Ti2MnPt2PdAl2 (P-4m2), neutral Pt antisite on the Pd site (Pt_Pd), periodic cell with 32 atoms by PBEsol → mean radial shift ⟨Δr⟩ of the defect's first neighbours (negative if inward) -0.001 Å, largest displacement magnitude among host-lattice atoms 0.029 Å
Pb5S2Se2Te (Cm), neutral S antisite on the Se site (S_Se) (site 2 of 2), periodic cell with 30 atoms by r2SCAN → mean radial shift ⟨Δr⟩ of the defect's first neighbours (negative if inward) -0.053 Å, largest displacement magnitude among host-lattice atoms 0.069 Å
Ba8RhPtAg2 (P2/m), neutral Ba monovacancy (V_Ba) (next to 2 Ag and 1 Rh), periodic cell with 24 atoms by r2SCAN → mean radial shift ⟨Δr⟩ of the defect's first neighbours (negative if inward) -0.585 Å, largest displacement magnitude among host-lattice atoms 1.077 Å
Mg3Cd2Zn3O8 (Cm), neutral Zn vacancy (site 3 of 3), 32-atom cell by r2SCAN → mean radial shift ⟨Δr⟩ of the defect's first neighbours (negative if inward) 0.228 Å, largest displacement magnitude among host-lattice atoms 0.337 Å
Ag2SbBS4 (Pmn21), neutral S monovacancy (V_S) (site 1 of 3), periodic cell with 32 atoms by r2SCAN (remark: doubtful: a label or description may not fit the structure that was computed) → mean radial shift ⟨Δr⟩ of the defect's first neighbours (negative if inward) 0.587 Å
RbAlSbH (R3m), neutral H monovacancy (V_H), periodic cell with 32 atoms by r2SCAN → mean radial shift ⟨Δr⟩ of the defect's first neighbours (negative if inward) -0.028 Å, largest displacement magnitude among host-lattice atoms 0.028 Å
Zr2TiS4Se2 (Cm), neutral Se antisite on the S site (Se_S) (site 3 of 4), periodic cell with 36 atoms by r²SCAN+D3(BJ) → mean radial shift ⟨Δr⟩ of the defect's first neighbours (negative if inward) 0.033 Å, largest displacement magnitude among host-lattice atoms 0.042 Å
Co3Pd2Ni5 (Cm), neutral Co antisite on the Pd site (Co_Pd) (next to 5 Co, 3 Ni and 5 Pd), periodic cell with 30 atoms by r2SCAN → mean radial shift ⟨Δr⟩ of the defect's first neighbours (negative if inward) -0.041 Å, largest displacement magnitude among host-lattice atoms 0.090 Å
Hf3Se4Te2 (C2/m), neutral Hf monovacancy (V_Hf) (next to 6 Se), periodic cell with 27 atoms by r²SCAN+D3(BJ) → mean radial shift ⟨Δr⟩ of the defect's first neighbours (negative if inward) 0.077 Å, largest displacement magnitude among host-lattice atoms 0.126 Å
Hf3ZrS5Te3 (P3m1), neutral Te-on-S antisite (site 1 of 5), 48-atom cell by r²SCAN+D3(BJ) → mean radial shift ⟨Δr⟩ of the defect's first neighbours (negative if inward) 0.104 Å, largest displacement magnitude among host-lattice atoms 0.138 Å
MgBe2N2 (P-3m1), neutral Mg monovacancy (V_Mg), periodic cell with 45 atoms by r2SCAN → mean radial shift ⟨Δr⟩ of the defect's first neighbours (negative if inward) 0.078 Å, largest displacement magnitude among host-lattice atoms 0.082 Å
NbCuIn2 (P4/mmm), neutral Nb vacancy, 32-atom cell by r2SCAN → mean radial shift ⟨Δr⟩ of the defect's first neighbours (negative if inward) -0.033 Å, largest displacement magnitude among host-lattice atoms 0.139 Å
KBa2O6I (R-3), neutral K antisite on the Ba site (K_Ba), periodic cell with 30 atoms by r2SCAN → mean radial shift ⟨Δr⟩ of the defect's first neighbours (negative if inward) 0.059 Å, largest displacement magnitude among host-lattice atoms 0.080 Å
CrAl8 (I4/mmm), neutral Al monovacancy (V_Al) (next to 10 Al and 2 Cr), periodic cell with 27 atoms by r2SCAN → mean radial shift ⟨Δr⟩ of the defect's first neighbours (negative if inward) -0.017 Å, largest displacement magnitude among host-lattice atoms 0.136 Å
Zr6Ti12O (R-3m), neutral Ti monovacancy (V_Ti) (13-fold site), periodic cell with 38 atoms by r2SCAN → mean radial shift ⟨Δr⟩ of the defect's first neighbours (negative if inward) 0.126 Å, largest displacement magnitude among host-lattice atoms 0.131 Å
Ir5AuZn6 (Immm), neutral Ir vacancy (site 1 of 3), 24-atom cell by r2SCAN → mean radial shift ⟨Δr⟩ of the defect's first neighbours (negative if inward) -0.092 Å, largest displacement magnitude among host-lattice atoms 0.139 Å
Ag2MnAlS4 (I-4), neutral Ag monovacancy (V_Ag) (site 2 of 2), periodic cell with 32 atoms by r2SCAN → mean radial shift ⟨Δr⟩ of the defect's first neighbours (negative if inward) -0.070 Å, largest displacement magnitude among host-lattice atoms 0.094 Å
SnPt2SSe5 (P3m1), neutral Se antisite on the Pt site (Se_Pt) (next to 6 Se), periodic cell with 36 atoms by r²SCAN+D3(BJ) → mean radial shift ⟨Δr⟩ of the defect's first neighbours (negative if inward) 0.140 Å, largest displacement magnitude among host-lattice atoms 0.148 Å
Sc6ReO12 (R-3), neutral O monovacancy (V_O) (4-fold site), periodic cell with 38 atoms by HSE06 → mean radial shift ⟨Δr⟩ of the defect's first neighbours (negative if inward) 0.243 Å, largest displacement magnitude among host-lattice atoms 0.449 Å
Mg2Pb2Se3Te (P1), neutral Mg vacancy (next to 5 Se and 1 Te), 32-atom cell by r2SCAN → mean radial shift ⟨Δr⟩ of the defect's first neighbours (negative if inward) 0.234 Å, largest displacement magnitude among host-lattice atoms 0.783 Å
In2SeS (P63mc), neutral Se monovacancy (V_Se) (site 1 of 2), periodic cell with 48 atoms by r²SCAN+D3(BJ) → mean radial shift ⟨Δr⟩ of the defect's first neighbours (negative if inward) -0.366 Å, largest displacement magnitude among host-lattice atoms 0.369 Å
Ti3Ga (Pm-3n), neutral Ti antisite on the Ga site (Ti_Ga), periodic cell with 32 atoms by r2SCAN → mean radial shift ⟨Δr⟩ of the defect's first neighbours (negative if inward) -0.022 Å, largest displacement magnitude among host-lattice atoms 0.059 Å
Nb3Mo3CN5 (P3m1), neutral Nb monovacancy (V_Nb) (site 3 of 3), periodic cell with 48 atoms by r2SCAN → mean radial shift ⟨Δr⟩ of the defect's first neighbours (negative if inward) 0.057 Å, largest displacement magnitude among host-lattice atoms 0.082 Å
TlHfS2F (P21/m), neutral S monovacancy (V_S) (2-fold site), periodic cell with 30 atoms by HSE06 → mean radial shift ⟨Δr⟩ of the defect's first neighbours (negative if inward) 0.429 Å, largest displacement magnitude among host-lattice atoms 0.467 Å